First-principles data

compound & space group & functional & result \\
\hline
CaNiRuAs$_2$ & No. 119 & HSE06 & sizes of the largest moments within atomic spheres (Ni) 0.44 μB; sizes of the largest moments within atomic spheres (Ru) 0.11 μB \\
Ti$_3$PS$_3$ & No. 214 & r2SCAN & permittivity at 633 nm (ε1) 2.7; permittivity at 633 nm (ε2) 10 \\
Nb$_4$Rh$_5$Ga & No. 47 & r2SCAN & absorption of a small sphere in water (400 to 700 nm) 11 μm²/μm³; absorption of a small sphere in water (700 to 1350 nm) 4.4 μm²/μm³ \\
AgAu$_4$In & No. 12 & r2SCAN & mean Bader basin volume (Ag) 15.9 Å³; mean Bader basin volume (Au) 19.2 Å³; mean Bader basin volume (In) 15.5 Å³ \\
CoGaAl & No. 62 & r2SCAN & elastic constant (C44) 61.4 GPa; elastic constant (C55) 98.5 GPa; elastic constant (C66) 66.1 GPa \\
La$_4$InBiN & No. 63 & r²SCAN+rVV10 & net magnetic moment 0.1 μB/atom \\
RbCrGe2Cl8 & P-3 & r²SCAN+U+rVV10 & hole mass (in the ab plane) 4.4 m_e; hole mass (along c) 2.3 m_e \\
RbCuMgCl$_6$ & No. 5 & HSE06 & computed least direct gap 1.53 eV; computed band gap with spin-orbit coupling 1.37 eV \\